First-principles data

Ca2Zn4GaGe3 in P-4m2, #115; DFT (r2SCAN); magnitude of CQ(Ga): 37.6 MHz; highest pure quadrupole resonance frequency of gallium: 18.8 MHz
CrHfF6 in I4/mmm, #139; r2SCAN+U; magnitude of CQ(Hf): 1348 MHz; highest pure quadrupole resonance frequency of hafnium: 289 MHz
LaZnGa4 in Cmcm, #63; DFT (r2SCAN); magnitude of CQ(Zn): 2.47 MHz; highest pure quadrupole resonance frequency of zinc: 0.666 MHz
KAsH in C2/m; DFT (r2SCAN); magnitude of CQ(As): 272 MHz; highest pure quadrupole resonance frequency of arsenic: 139 MHz; Vzz at the H nucleus: 1.33 ×10²¹ V/m²; asymmetry parameter η of the H EFG tensor: 0.14; magnitude of CQ(H): 0.092 MHz; highest pure quadrupole resonance frequency of hydrogen: 0.072 MHz
CoNbTe2 in Cmce; r2SCAN+rVV10; magnitude of CQ(Nb): 66.5 MHz; highest pure quadrupole resonance frequency of niobium: 11.0 MHz
Sr2ScSb2 in Ibam, #72; r2SCAN+rVV10; magnitude of CQ(Sc): 17.3 MHz; highest pure quadrupole resonance frequency of scandium: 3.54 MHz; Vzz at the Sb nucleus: 8.05 ×10²¹ V/m²; asymmetry parameter η of the Sb EFG tensor: 0.22; magnitude of CQ(Sb): 106 MHz; highest pure quadrupole resonance frequency of antimony: 31.4 MHz
Ti6Ge2As in P-62m, #189; DFT (r2SCAN); magnitude of CQ(As): 44.3 MHz; highest pure quadrupole resonance frequency of arsenic: 22.1 MHz
BaMgAu2Ga in I-4m2, #119; DFT (r2SCAN); magnitude of CQ(Mg): 1.76 MHz; highest pure quadrupole resonance frequency of magnesium: 0.527 MHz; Vzz at the Ga nucleus: -2.04 ×10²¹ V/m²; asymmetry parameter η of the Ga EFG tensor: 0.00; magnitude of CQ(Ga): 8.43 MHz; highest pure quadrupole resonance frequency of gallium: 4.21 MHz
Rh2PdInB in P4/mmm, #123; DFT (r2SCAN); magnitude of CQ(B): 0.439 MHz; highest pure quadrupole resonance frequency of boron: 0.219 MHz
ScGaTeO6 in P-31c, #163; DFT (r2SCAN); magnitude of CQ(O): 6.17 MHz; highest pure quadrupole resonance frequency of oxygen: 1.64 MHz
HfPd7Ge2 in I4/mmm, #139; DFT (r2SCAN); magnitude of CQ(Ge): 3.14 MHz; highest pure quadrupole resonance frequency of germanium: 0.523 MHz
TaNi2Pt8 in C2/m, #12; DFT (r2SCAN); magnitude of CQ(Ni): 16.6 MHz; highest pure quadrupole resonance frequency of nickel: 8.82 MHz
Ta2MoZn in P4/mmm, #123; DFT (r2SCAN); magnitude of CQ(Mo): 2.09 MHz; highest pure quadrupole resonance frequency of molybdenum: 0.628 MHz; Vzz at the Zn nucleus: -1.40 ×10²¹ V/m²; asymmetry parameter η of the Zn EFG tensor: 0.00; magnitude of CQ(Zn): 4.13 MHz; highest pure quadrupole resonance frequency of zinc: 1.24 MHz
NbCo3Ga2 in P4/mmm, #123; DFT (r2SCAN); magnitude of CQ(Ga): 7.68 MHz; highest pure quadrupole resonance frequency of gallium: 3.84 MHz
CuMn2GeS4 in I-42m, #121; DFT (r2SCAN); magnitude of CQ(Mn): 4.31 MHz; highest pure quadrupole resonance frequency of manganese: 1.29 MHz; Vzz at the Ge nucleus: -0.14 ×10²¹ V/m²; asymmetry parameter η of the Ge EFG tensor: 0.00; magnitude of CQ(Ge): 0.667 MHz; highest pure quadrupole resonance frequency of germanium: 0.111 MHz
RbInUCl6 in P-31c; r2SCAN+U; magnitude of CQ(In): 35.7 MHz; highest pure quadrupole resonance frequency of indium: 5.96 MHz; Vzz at the Cl nucleus: 3.58 ×10²¹ V/m²; asymmetry parameter η of the Cl EFG tensor: 0.88; magnitude of CQ(Cl): 7.08 MHz; highest pure quadrupole resonance frequency of chlorine: 3.97 MHz
Rb3Sc3TiSe8 in R-3m; r2SCAN+rVV10; magnitude of CQ(Sc): 2.63 MHz; highest pure quadrupole resonance frequency of scandium: 0.559 MHz; Vzz at the Ti nucleus: -0.137 ×10²¹ V/m²; asymmetry parameter η of the Ti EFG tensor: 0.00; magnitude of CQ(Ti): 0.819 MHz; highest pure quadrupole resonance frequency of titanium: 0.175 MHz
ScHfAu2Ga2 in P-6m2, #187; DFT (r2SCAN); magnitude of CQ(Hf): 783 MHz; highest pure quadrupole resonance frequency of hafnium: 168 MHz; Vzz at the Ga nucleus: 5.71 ×10²¹ V/m²; asymmetry parameter η of the Ga EFG tensor: 0.00; magnitude of CQ(Ga): 23.6 MHz; highest pure quadrupole resonance frequency of gallium: 11.8 MHz
Au5ZnSb in P4/mmm, #123; DFT (r2SCAN); magnitude of CQ(Sb): 98.2 MHz; highest pure quadrupole resonance frequency of antimony: 29.5 MHz
BaZn3ScGaO7 in P63mc, #186; DFT (r2SCAN); magnitude of CQ(Zn): 10.8 MHz; highest pure quadrupole resonance frequency of zinc: 2.94 MHz; Vzz at the Sc nucleus: 0.79 ×10²¹ V/m²; asymmetry parameter η of the Sc EFG tensor: 0.00; magnitude of CQ(Sc): 4.18 MHz; highest pure quadrupole resonance frequency of scandium: 0.896 MHz
Cd(PF6)Cl in P1; r2SCAN+rVV10; magnitude of CQ(Cl): 36.0 MHz; highest pure quadrupole resonance frequency of chlorine: 18.5 MHz
C21H15NS in P-1, #2; r2SCAN+rVV10; magnitude of CQ(S): 29.6 MHz; highest pure quadrupole resonance frequency of sulfur: 16.7 MHz
InCrVF6 in P312; r2SCAN+U; magnitude of CQ(Cr): 2.87 MHz; highest pure quadrupole resonance frequency of chromium: 1.44 MHz; Vzz at the V nucleus: 1.31 ×10²¹ V/m²; asymmetry parameter η of the V EFG tensor: 0.00; magnitude of CQ(V): 1.65 MHz; highest pure quadrupole resonance frequency of vanadium: 0.354 MHz
Sr2Zn3GaGe4 in P-4m2, #115; DFT (r2SCAN); magnitude of CQ(Ga): 18.1 MHz; highest pure quadrupole resonance frequency of gallium: 9.06 MHz